Simulation summary

At the RPA@r²SCAN level, Ta3W in P4/mmm shows an enthalpy of mixing ΔH_mix with respect to pure Im-3m tungsten and Im-3m tantalum of -26.18 meV atom⁻¹.

According to HSE06, a substitutional Sb impurity at the S site (site 1 of 2) in Ag2Al2S3Se in C2 (1 in 12) has a calculated largest energy gap near the Fermi level of 0.899 eV, a calculated highest occupied to lowest unoccupied eigenvalue gap of 0.529 eV, a net μ_spin per cell of 1 Bohr magnetons and a highest spin magnetic moment among all atomic sites of 0.412 Bohr magnetons.